DD-r2SCAN predicts that Nb on In's site in zinc-blende InP (space group F-43m) (net spin 0 μB at charge +2 and 1 μB at charge +1) (remark: such values missed their lab check) has an emission width at 0 K (electron capture at charge +2) of 0.15 eV. r2SCAN gives a complex of Si on the Al site and the H interstitial in alpha-Al2O3 (net spin 1 μB at charge +1 and 0 μB at charge 0, in a metastable form at charge +1) (remark: one charge is never the lowest (negative U); such values missed their lab check) an emission width at 0 K (hole capture at charge 0) of 0.81 eV. DD-r2SCAN predicts that a complex of Cl on the C site and vanadium on the Si site in 4H-SiC (space group P63mc) (on the quasi-cubic site of C and the quasi-cubic site of Si, net spin 3 μB at charge +1 and 2 μB at charge 0) (remark: the spin is unsure; such values missed their lab check) has an emission width at 0 K (hole capture at charge 0) of 0.48 eV. HSE06 gives As on the B site in c-BAs (net spin 0 μB at charge +2 and 1 μB at charge +1) (remark: such values missed their lab check) an emission width at 0 K (electron capture at charge +2) of 0.11 eV and an emission width at 0 K (hole capture at charge +1) of 0.12 eV. HISS predicts that a complex of Si on the Hf site and W on the Hf site in monoclinic HfO2 (space group P21/c) (net spin 1 μB at charge -1 and 2 μB at charge -2, in a metastable form at charge -2) (remark: may be a broken-symmetry spin state; the host also self-traps holes; such values missed their lab check) has an emission width at 0 K (hole capture at charge -2) of 0.64 eV. HISS gives C on O's site next to interstitial Li in α-quartz SiO2 (space group P3221) (net spin 1 μB at charge 0 and 0 μB at charge -1) (remark: such values missed their lab check) an emission width at 0 K (electron capture at charge 0) of 0.67 eV and an emission width at 0 K (hole capture at charge -1) of 0.68 eV. HISS gives a Zn monovacancy in zinc-blende ZnS (space group F-43m) (net spin 1 μB at charge +1 and 0 μB at charge 0) (remark: such values missed their lab check) an emission width at 0 K (electron capture at charge +1) of 0.27 eV. r2SCAN predicts that C on La's site in hexagonal La2O3 (space group P-3m1) (net spin 0 μB at charge -1 and 1 μB at charge -2, in a metastable form at charge -1) (remark: it has rearranged away from the named sites; one charge is never the lowest (negative U); the same atoms are lower as another defect; the host also self-traps holes; such values missed their lab check) has an emission width at 0 K (hole capture at charge -2) of 0.52 eV. HSE06 gives N on the O site in ZrSiO4 (space group I41/amd) (net spin 1 μB at charge +2 and 0 μB at charge +1, in a metastable form at charge +1) (remark: one charge is never the lowest (negative U); the same atoms are lower as another defect; such values missed their lab check) an emission width at 0 K (electron capture at charge +2) of 0.66 eV. DD-r2SCAN predicts that N on the O site in C-type Y2O3 (net spin 1 μB at charge 0 and 0 μB at charge -1) (remark: the host also self-traps holes; such values missed their lab check) has an emission width at 0 K (hole capture at charge -1) of 0.54 eV. HSE06 gives a complex of Zn on the Al site and an Al monovacancy in w-AlN (net spin 2 μB at charge -2 and 1 μB at charge -3, in a metastable form at charge -3) (remark: the pair isn't bound at some charges; such values missed their lab check) an emission width at 0 K (electron capture at charge -2) of 0.57 eV and an emission width at 0 K (hole capture at charge -3) of 0.49 eV. DD-r2SCAN gives Zn on Ga's site next to a vacancy of Ga in wurtzite GaN (space group P63mc) (net spin 3 μB at charge -1 and 2 μB at charge -2) (remark: the spin is unsure; the pair isn't bound at some charges; such values missed their lab check) an emission width at 0 K (electron capture at charge -1) of 0.40 eV and an emission width at 0 K (hole capture at charge -2) of 0.33 eV.